First-principles data

Formula & Case & Functional & Remark & d$_{33}$ [pm/V] & d$_{31}$ [pm/V] & d$_{15}$ [pm/V] & d$_{33,f}$ with in-plane substrate clamping, along c [pm/V] \\
\hline
wurtzite AlN with Be on 8.33% of the cation sites and Ge on 8.33% of the cation sites & stress-free, one quasi-random Al40Be4Ge4N48 cell, single domain & HSE06 hybrid DFT & the same calculation in r2SCAN+rVV10 missed its lab check & 5.0 & -2.0 & -2.3 & 3.81 \\
wurtzite-structure AlN containing 8.33 at.% zinc and 8.33 at.% titanium relative to total cations & zero stress, one Al$_{40}$Zn$_4$Ti$_4$N$_{48}$ special quasirandom structure (SQS), single-domain & GGA-PBEsol & the same calculation in r2SCAN+rVV10 missed its lab check & 8.5 & -3.3 & -2.9 & 6.02 \\